DFT results

## MgCdPdO₄ (space group Imma, #74)
r2SCAN meta-GGA results
electron DOS mass mde: 0.75 m_e
CB effective density of states at room temperature: 1.6e+19 per cm³
energy difference between the first and second conduction bands: 0.14 eV
valence-band hole effective mass: 2.2 m_e
density of states effective mass of holes: 7.4 m_e
VB effective density of states at room temperature: 5e+20 per cm³

## ZnPdBr6 (space group C2/m)
r²SCAN+rVV10 results
electron mass 12° off the ab-plane normal: 0.23 m_e
electron mass parallel to the b-axis: 0.30 m_e
electron effective mass me* at 12° from a: 10 m_e